Simulation summary

Within DFT (r2SCAN), CuPt-ordered GaAlAs2 is found to have a magnetic moment of 0.00 μB per atom.
Within DFT (r2SCAN), Sc2MgIr2Sb2 (space group R-3m) is found to have a heat of formation of -0.77 eV atom⁻¹.
Within r2SCAN+rVV10, Zr2BeGeTe (space group P-6m2) is found to have a K_0 of 119 GPa.
Within r2SCAN+rVV10, Lu5Sn3O (space group I4/mcm) is found to have a calculated energy gap of 0.00 eV.
Within r2SCAN+rVV10, the K2Cu3Se3 (0001) surface (space group P63/mcm) is found to have an E_vac − E_F of 1.70 eV.
ZrTi3N3 (space group Cm) was studied in DFT (r2SCAN), where its mean atomic volume equals 11.6 Å³/atom.
Within Meep, on r2SCAN with the gap of HSE06, LiCuO2 (space group P21/c) (gap: HSE06, wavelength: 248, period: 100, width: 30, height: 150) is found to have a wire-grid PER at 248 nm of 23.0 dB and a wire-grid transmission for the passed polarisation at 248 nm of 47 %.
ScAl7N8 (space group Pm) was studied in DFT (r2SCAN), where its static dielectric constant equals 8.9.
Pd3TeO6 (space group R-3) was studied in DFT (r2SCAN), where its magnetic moment equals 0.00 μB per atom.
Within r2SCAN+rVV10, Cd7In6Si4As16 (space group I-43m) is found to have a K_0 of 63 GPa.
Within r2SCAN+rVV10, In2Al2GeTe4 (space group C2) is found to have a ρ_calc of 5.05 g/cc and a cohesive energy per atom of 3.40 eV atom⁻¹.
HfPdAu (space group I4mm) was studied in DFT (r2SCAN), where its Fermi velocity (RMS average) equals 6.57 10⁵ m/s, its a-axis plasma frequency equals 4.83 eV, its plasma energy along the b direction equals 4.83 eV and its Drude plasma frequency for E ∥ c equals 4.07 eV.
LiBaGaP2 (space group I-4m2) was studied in DFT (r2SCAN), where its mean atomic volume equals 21.1 Å³/atom.
K5Cu3O4 (space group P21) was studied in r2SCAN+U, where its mean atomic volume equals 21.1 Å³/atom.
Within DFT (r2SCAN), Cs8Ta6O19 (space group I4/m) is found to have an ε_∞ (r2SCAN) of 2.99.
Within hybrid DFT (HSE06), Li2BiSbSe4 (space group Imma) is found to have a calculated energy gap of 1.70 eV.